Q: What does HSE06-D3(BJ)//r2SCAN+rVV10 give for the etch step (*O)3SiF + HF(g) → (*O)2SiF2 + *OH (HF breaking the Si-O back bond) on (101) α-cristobalite SiO₂ bearing 4.9 NH₂ groups per nm² (1.63 nm² supercell) (remark: not checked against measurements; the surface is metastable, as it has a lower form)?
A: The adsorption energy E_ads before reaction (negative = exothermic) is -0.63 eV, the energy of reaction (infinitely separated reactants to product) is 0.22 eV and the ΔEr for the best of the sites examined (separated reactants to product) is -0.37 eV.

Q: What does ωB97M-V//r2SCAN+rVV10 give for the reaction N2H4 → NHNH2* + H* (dissociative adsorption) on bare rutile TiO₂(110) (surface cell area 1.15 nm²) (remark: not checked against measurements; sensitive to the slab's thickness)?
A: The E_ads before reaction (negative = bound) is -1.96 eV and the E_rxn (product vs. separated reactants) is -1.51 eV.

Task: estimate the HSE06-D3(BJ)//r2SCAN+rVV10 with a ωB97M-V cluster correction result for the etch step (*Si)(*SiH)2Si• + HBr(g) → (*Si)(*SiH)2SiBr + H(g) (the dangling bond taking Br from HBr) on Si(110), with one H on each top Si atom (1.25 nm² cell) (remark: not checked against measurements).
Answer: adsorption energy E_ads before reaction (negative = exothermic) -0.15 eV, relative energy of the separated products (separated reactants = 0) 0.16 eV, final-state energy relative to the separated reactants (products still adsorbed) 0.16 eV and desorption energy E_des of the volatile product 0.00 eV

Q: What does HSE06-D3(BJ)//r2SCAN+rVV10 give for the etch step (*Ge)2(*GeH)Ge(CH3) + HF(g) → (*Ge)2GeF(CH3) + *GeH2 (HF breaking the Ge-Ge dimer bond) on (2×1)-reconstructed Ge(100) surface with each dimer atom capped by a single H (1.28 nm² supercell) (remark: not checked against measurements)?
A: The adsorption energy E_ads before reaction (negative = exothermic) is -0.17 eV and the energy of reaction (infinitely separated reactants to product) is -0.25 eV.

Q: What does RPBE//r2SCAN+rVV10 give for the reaction NH3(g) → NH2* + H* (dissociative adsorption; NH2 goes to the Ga atom and H to the N atom) at two bonded surface atoms (bare Ga and bare N) on bare GaN(101̄0) slab with one Si replacing the nearest like top-layer atom that is not bonded to the active site (surface cell area 1.32 nm²) (remark: not checked against measurements; the adsorbed state is at another site)?
A: The E_ads before reaction (negative = bound) is -1.33 eV.

Task: estimate the RPBE//r2SCAN+rVV10 result for the etch step (*Si)3CH + H(g) → (*Si)2CH2 + *Si• (H• breaking the C-Si back bond, from the C side) on 4H-SiC(0001̄):H (1 H per top C) (0.98 nm² supercell) (remark: not checked against measurements; on the hexagonally stacked one of this polytype's two terraces).
Answer: adsorption energy E_ads before reaction (negative = exothermic) 0.08 eV and energy of reaction (infinitely separated reactants to product) 0.41 eV

Q: What does RPBE//r2SCAN+rVV10 give for the reaction H2O(g) → OH* + H* (dissociative adsorption; OH goes to the Ga atom and H to the P atom) at two bonded surface atoms (bare Ga and bare P) on clean GaP(110) (1.25 nm² cell) (remark: not checked against measurements)?
A: The adsorption energy E_ads of the reactant (negative = exothermic) is -0.52 eV and the energy change on forming the product from the separated reactants is -0.29 eV.

Q: What does r2SCAN+rVV10 give for the reaction OH* + H2S → SH* + H2O (surface group's replacement) on a-InGaZnO₄ surface with an areal OH density of 6.9 × 10¹⁴ cm⁻² (1.16 nm² surface cell) (remark: not checked against measurements; one patch of a glass that a learned potential made)?
A: The adsorption energy E_ads of the reactant (negative = exothermic) is -0.65 eV and the reaction energy at the best site found, after byproduct desorption and relative to the separated reactants is -0.51 eV.

Task: estimate the HSE06-D3(BJ)//r2SCAN+rVV10 result for the reaction B(C2H5)3(g) → B(C2H5)2* + C2H5* (dissociative adsorption; B(C2H5)2 goes to the Ga adatom and C2H5 to the Ga rest atom) at an adatom and the nearest rest atom (bare Ga and bare Ga) on clean GaN(0001)-(2×2) with Ga adatoms (surface cell area 1.05 nm²) (remark: not checked against measurements).
Answer: E_ads before reaction (negative = bound) -1.14 eV and E_rxn (product vs. separated reactants) -0.83 eV

Task: estimate the rev-vdW-DF2//r2SCAN+rVV10 result for the ligand transfer F* + SiHCl(CH3)2 → Cl* + SiHF(CH3)2, which hands Cl to a top Si atom (originally bonded to 3 N and 1 F) on Si₃N₄(0001) (beta phase) with surface concentrations of 6.0 × 10¹⁴ F/cm² and 6.0 × 10¹⁴ NH/cm² (surface unit cell of 1.50 nm²) (remark: not checked against measurements).
Answer: E_ads before reaction (negative = bound) -0.44 eV, ΔEr from isolated reactants to desorbed products 0.23 eV, E(adsorbed products) − E(separated reactants) -0.18 eV and ΔE_des of the gaseous product 0.40 eV

Q: What does r2SCAN+rVV10 give for the reaction O-H* + TiCl4 → O-TiCl3* + HCl (first ligand exchange) on OH-covered a-Al₂O₃ with 7.2 OH nm⁻² (surface cell area 1.11 nm²) (remark: not checked against measurements; one patch of a glass that a learned potential made)?
A: The E_ads before reaction (negative = bound) is -1.60 eV.

Task: estimate the RPBE//r2SCAN+rVV10 result for the ligand transfer F* + TiCl4 → Cl* + TiFCl3, which hands Cl to a top Hf atom (originally bonded to 5 F and 3 O; already with 2 Cl in place of as many F; already 2.8 Å from its original site) on fluorinated (1̄11) facet of m-HfO₂ carrying 18.3 F per square nanometre (surface unit cell of 1.31 nm²) (remark: not checked against measurements; a ligand has nearly transferred in the adsorbed state; the starting surface has a lower form; the surface is metastable, as it has a lower form).
Answer: E_ads before reaction (negative = bound) 0.97 eV

Q: What does RPBE//r2SCAN+rVV10 give for the ligand transfer F* + CH3OH → OCH3* + HF, which hands OCH3 to a top Zn atom (originally bonded to 4 F and 1 O) on fluorinated wurtzite ZnO(10-10), with 11.9 F per nm² (1.34 nm² cell) (remark: not checked against measurements; the surface is metastable, as it has a lower form)?
A: The E_ads before reaction (negative = bound) is 0.01 eV, the ΔEr from isolated reactants to desorbed products is 0.20 eV, the E(adsorbed products) − E(separated reactants) is 0.22 eV and the ΔE_des of the gaseous product is -0.02 eV.

Task: estimate the r2SCAN+rVV10 result for the etch step (*GeH)(*Si)2Si(OH) + H2O(g) → (*Si)2Si(OH)2 + *GeH2 (H2O breaking the Si-Ge dimer bond) on Si0.5Ge0.5(100), with OH on each dimer's Si and H on its Ge, on alternate sides of the row (at a site where one Si atom starts bonded to O at 1.66, Si at 2.35, Si at 2.37, Ge at 2.47 Å, 1.22 nm² cell) (remark: not checked against measurements; one random arrangement of the alloy).
Answer: E_ads before reaction (negative = bound) -0.64 eV and product energy with respect to the separated reactants -1.08 eV

Task: estimate the r2SCAN+rVV10 result for the reaction SiH2Cl2(g) → SiH2Cl* + Cl* (dissociative adsorption; SiH2Cl goes to the Ge atom and Cl to the Sn atom) at neighbouring atoms of two dimers in one row (bare Ge and bare Sn) on H-terminated Ge(001)-(2×1) except at the reaction site (surface cell area 2.56 nm²) (remark: not checked against measurements).
Answer: E_ads before reaction (negative = bound) -0.51 eV and E_rxn (product vs. separated reactants) -1.67 eV

Task: estimate the HSE06-D3(BJ)//r2SCAN+rVV10 with a CCSD(T) cluster correction result for the etch step (*C)2(*CH)CH + Cl(g) → (*C)2(*CH)C• + HCl(g) (Cl• taking H) on H-terminated diamond(100)-(2×1) with one H per dimer atom (surface unit cell of 1.01 nm²) (remark: not checked against measurements; the gas has taken charge in one state, which semilocal DFT tends to put too low; without the halogen atom's spin-orbit coupling).
Answer: E_ads before reaction (negative = bound) -0.42 eV